At the r2SCAN level, Mg14CuGa in P-6m2 shows a per-atom electron population of the occupied Cu(3d) states of 9.9, a band center ε_3d − EF of occupied Cu states of -2.85 eV, a per-atom electron population of the occupied Ga(4s) states of 1.8, a band center ε_4s − EF of occupied Ga states of -6.11 eV, a per-atom electron population of the occupied Ga(4p) states of 3.6 and a band center ε_4p − EF of occupied Ga states of -2.64 eV.
At the r²SCAN+rVV10 level, BiAs2S4 in #1 shows a per-atom electron population of the occupied Bi(6s) states of 1.9, a centroid of the occupied Bi 6s PDOS (E_VBM = 0) of -10.39 eV, a per-atom electron population of the occupied Bi(6p) states of 2.2, a per-atom electron population of the occupied As(4s) states of 1.8, a centroid of the occupied As 4s PDOS (E_VBM = 0) of -10.20 eV and a per-atom electron population of the occupied As(4p) states of 2.8.
According to r2SCAN, Zr5Ga2Bi2 in #64 has a per-atom electron population of the occupied Zr(4d) states of 3.1, a band center ε_4d − EF of occupied Zr states of -1.69 eV, a per-atom electron population of the occupied Ga(4s) states of 1.1, a band center ε_4s − EF of occupied Ga states of -6.68 eV, a per-atom electron population of the occupied Ga(4p) states of 2.5 and a band center ε_4p − EF of occupied Ga states of -2.19 eV.
According to r²SCAN+rVV10, C21H21ClSn in R3 has a per-atom electron population of the occupied Cl(3p) states of 5.5 and a centroid of the occupied Cl 3p PDOS (E_VBM = 0) of -2.46 eV.
At the r2SCAN level, NaPaOS2 in #63 shows a per-atom electron population of the occupied S(3p) states of 4.6 and a centroid of the occupied S 3p PDOS (E_VBM = 0) of -2.23 eV.
According to r²SCAN+U, rhombohedral FeF3 in #167 has a per-atom electron population of the occupied Fe(3d) states of 5.5, a centroid of the occupied Fe 3d PDOS (E_VBM = 0) of -4.73 eV, a per-atom electron population of the occupied F(2p) states of 5.7 and a centroid of the occupied F 2p PDOS (E_VBM = 0) of -1.96 eV.
According to r2SCAN, InHf2(PO4)3 in #167 has a per-atom electron population of the occupied In(5s) states of 1.9, a centroid of the occupied In 5s PDOS (E_VBM = 0) of -0.84 eV, a per-atom electron population of the occupied In(5p) states of 0.4, a centroid of the occupied In 5p PDOS (E_VBM = 0) of -3.60 eV, a per-atom electron population of the occupied Hf(5d) states of 1.7 and a centroid of the occupied Hf 5d PDOS (E_VBM = 0) of -4.76 eV.
According to r²SCAN+rVV10, C30H26N8NiO4S6 in P-1 has a per-atom electron population of the occupied N(2p) states of 2.8, a centroid of the occupied N 2p PDOS (E_VBM = 0) of -6.40 eV, a per-atom electron population of the occupied H(1s) states of 0.6, a centroid of the occupied H 1s PDOS (E_VBM = 0) of -7.02 eV, a per-atom electron population of the occupied S(3p) states of 4.0 and a centroid of the occupied S 3p PDOS (E_VBM = 0) of -3.67 eV.
At the r2SCAN level, Ba7In4 in #187 shows a per-atom electron population of the occupied Ba(5p) states of 6.0, a band center ε_5p − EF of occupied Ba states of -14.37 eV, a per-atom electron population of the occupied In(5s) states of 1.5, a band center ε_5s − EF of occupied In states of -4.81 eV, a per-atom electron population of the occupied In(5p) states of 3.2 and a band center ε_5p − EF of occupied In states of -0.93 eV.
According to r2SCAN, InTi5Se2S6 in C2/m has a per-atom electron population of the occupied In(5s) states of 1.8, a band center ε_5s − EF of occupied In states of -3.99 eV, a per-atom electron population of the occupied In(5p) states of 1.0, a per-atom electron population of the occupied Ti(3d) states of 2.8, a band center ε_3d − EF of occupied Ti states of -2.96 eV and a per-atom electron population of the occupied Se(4p) states of 4.5.
According to r2SCAN, RbK2CuF8 in #10 has a per-atom electron population of the occupied F(2p) states of 5.6 and a centroid of the occupied F 2p PDOS (E_VBM = 0) of -1.75 eV.
At the r²SCAN+U level, Na3Cr4F12 in R-3 shows a per-atom electron population of the occupied Cr(3d) states of 4.2, a centroid of the occupied Cr 3d PDOS (E_VBM = 0) of -2.69 eV, a per-atom electron population of the occupied F(2p) states of 5.7 and a centroid of the occupied F 2p PDOS (E_VBM = 0) of -6.54 eV.
At the r2SCAN level, Y5Co2Ag in #140 shows a per-atom electron population of the occupied Y(4d) states of 2.1, a band center ε_4d − EF of occupied Y states of -1.54 eV, a per-atom electron population of the occupied Co(3d) states of 7.9, a band center ε_3d − EF of occupied Co states of -1.66 eV, a per-atom electron population of the occupied Ag(4d) states of 9.7 and a band center ε_4d − EF of occupied Ag states of -5.14 eV.
According to r²SCAN+rVV10, Sr2LaPaS6 in #146 has a per-atom electron population of the occupied S(3p) states of 4.8 and a centroid of the occupied S 3p PDOS (E_VBM = 0) of -1.18 eV.
At the r2SCAN level, Y2ScIn2 in #71 shows a per-atom electron population of the occupied Y(4d) states of 1.9, a band center ε_4d − EF of occupied Y states of -1.28 eV, a per-atom electron population of the occupied Sc(3d) states of 1.7, a band center ε_3d − EF of occupied Sc states of -1.02 eV, a per-atom electron population of the occupied In(5s) states of 1.2 and a band center ε_5s − EF of occupied In states of -5.62 eV.
According to r²SCAN+rVV10, Mg3Sb2 in #167 has a per-atom electron population of the occupied Sb(5s) states of 1.8, a centroid of the occupied Sb 5s PDOS (E_VBM = 0) of -9.23 eV, a per-atom electron population of the occupied Sb(5p) states of 4.9 and a centroid of the occupied Sb 5p PDOS (E_VBM = 0) of -2.27 eV.
At the r2SCAN level, Ta2VIr in #131 shows a per-atom electron population of the occupied Ta(5d) states of 4.1, a band center ε_5d − EF of occupied Ta states of -2.71 eV, a per-atom electron population of the occupied V(3d) states of 3.8, a band center ε_3d − EF of occupied V states of -1.73 eV, a per-atom electron population of the occupied Ir(5d) states of 7.8 and a band center ε_5d − EF of occupied Ir states of -3.80 eV.
According to r²SCAN+rVV10, C16H12Cl3FeN2O2 in #2 has a per-atom electron population of the occupied N(2p) states of 3.5, a centroid of the occupied N 2p PDOS (E_VBM = 0) of -4.67 eV, a per-atom electron population of the occupied H(1s) states of 0.7, a centroid of the occupied H 1s PDOS (E_VBM = 0) of -6.12 eV, a per-atom electron population of the occupied Fe(3d) states of 5.8 and a centroid of the occupied Fe 3d PDOS (E_VBM = 0) of -4.14 eV.
According to r2SCAN, LiPuN2 in I41/amd has a per-atom electron population of the occupied Pu(6d) states of 1.9, a band center ε_6d − EF of occupied Pu states of -3.54 eV, a per-atom electron population of the occupied Pu(5f) states of 4.9, a band center ε_5f − EF of occupied Pu states of -1.76 eV, a per-atom electron population of the occupied N(2p) states of 3.8 and a band center ε_2p − EF of occupied N states of -2.88 eV.
At the r2SCAN level, Sr2Au17 in #166 shows a per-atom electron population of the occupied Au(5d) states of 9.8 and a band center ε_5d − EF of occupied Au states of -4.38 eV.
According to r2SCAN, ScZrPt2Zn2 in #164 has a per-atom electron population of the occupied Zn(3d) states of 9.9 and a band center ε_3d − EF of occupied Zn states of -7.29 eV.
According to r²SCAN+U, Na2InCrF8 in #65 has a per-atom electron population of the occupied In(5s) states of 0.4, a centroid of the occupied In 5s PDOS (E_VBM = 0) of -6.16 eV, a per-atom electron population of the occupied In(5p) states of 0.5, a centroid of the occupied In 5p PDOS (E_VBM = 0) of -4.59 eV, a per-atom electron population of the occupied Cr(3d) states of 3.8 and a centroid of the occupied Cr 3d PDOS (E_VBM = 0) of -2.11 eV.
At the r²SCAN+U level, MgCr2O4 in Cmcm shows a per-atom electron population of the occupied Cr(3d) states of 4.1, a centroid of the occupied Cr 3d PDOS (E_VBM = 0) of -2.48 eV, a per-atom electron population of the occupied O(2p) states of 5.1 and a centroid of the occupied O 2p PDOS (E_VBM = 0) of -3.70 eV.
At the r²SCAN+rVV10 level, Ag3Bi2GeTe6 in #12 shows a per-atom electron population of the occupied Ag(4d) states of 9.9, a band center ε_4d − EF of occupied Ag states of -4.22 eV, a per-atom electron population of the occupied Bi(6s) states of 1.9, a band center ε_6s − EF of occupied Bi states of -10.96 eV, a per-atom electron population of the occupied Bi(6p) states of 2.6 and a per-atom electron population of the occupied Ge(4s) states of 1.8.
According to r²SCAN+rVV10, RbTlS4 in #1 has a per-atom electron population of the occupied Rb(4p) states of 6.0, a centroid of the occupied Rb 4p PDOS (E_VBM = 0) of -10.62 eV, a per-atom electron population of the occupied Tl(6s) states of 1.9, a centroid of the occupied Tl 6s PDOS (E_VBM = 0) of -4.45 eV, a per-atom electron population of the occupied Tl(6p) states of 1.0 and a per-atom electron population of the occupied S(3p) states of 4.3.
According to r²SCAN+rVV10, Tl2ThAs2O6 in #12 has a per-atom electron population of the occupied O(2p) states of 4.8 and a centroid of the occupied O 2p PDOS (E_VBM = 0) of -3.16 eV.
At the r2SCAN level, Ti4Mo in #87 shows a per-atom electron population of the occupied Ti(3d) states of 2.9, a band center ε_3d − EF of occupied Ti states of -1.18 eV, a per-atom electron population of the occupied Mo(4d) states of 5.6 and a band center ε_4d − EF of occupied Mo states of -1.74 eV.
According to r2SCAN, DyCo4B4 in #137 has a per-atom electron population of the occupied Dy(5d) states of 2.2, a band center ε_5d − EF of occupied Dy states of -3.82 eV, a per-atom electron population of the occupied Co(3d) states of 7.8, a band center ε_3d − EF of occupied Co states of -2.43 eV, a per-atom electron population of the occupied B(2p) states of 2.6 and a band center ε_2p − EF of occupied B states of -4.54 eV.
According to r²SCAN+U, Fe3Cr2Si3O12 in Cc has a per-atom electron population of the occupied Fe(3d) states of 6.2, a centroid of the occupied Fe 3d PDOS (E_VBM = 0) of -3.37 eV, a per-atom electron population of the occupied Cr(3d) states of 4.1, a centroid of the occupied Cr 3d PDOS (E_VBM = 0) of -2.68 eV, a per-atom electron population of the occupied Si(3p) states of 0.9 and a centroid of the occupied Si 3p PDOS (E_VBM = 0) of -5.81 eV.
At the r²SCAN+rVV10 level, C7H5ClO2Os in P21/c shows a per-atom electron population of the occupied Os(5d) states of 6.5, a centroid of the occupied Os 5d PDOS (E_VBM = 0) of -2.72 eV, a per-atom electron population of the occupied H(1s) states of 0.7, a centroid of the occupied H 1s PDOS (E_VBM = 0) of -6.62 eV, a per-atom electron population of the occupied C(2p) states of 2.7 and a centroid of the occupied C 2p PDOS (E_VBM = 0) of -5.35 eV.
According to r2SCAN, Ca2Ag4Ga3Sn in #115 has a per-atom electron population of the occupied Sn(5s) states of 1.5, a band center ε_5s − EF of occupied Sn states of -7.44 eV, a per-atom electron population of the occupied Sn(5p) states of 3.1 and a band center ε_5p − EF of occupied Sn states of -3.00 eV.
At the r²SCAN+rVV10 level, BaSeS in Cccm shows a per-atom electron population of the occupied Ba(5p) states of 6.0, a centroid of the occupied Ba 5p PDOS (E_VBM = 0) of -12.48 eV, a per-atom electron population of the occupied Se(4p) states of 4.7, a centroid of the occupied Se 4p PDOS (E_VBM = 0) of -2.20 eV, a per-atom electron population of the occupied S(3p) states of 4.9 and a centroid of the occupied S 3p PDOS (E_VBM = 0) of -2.33 eV.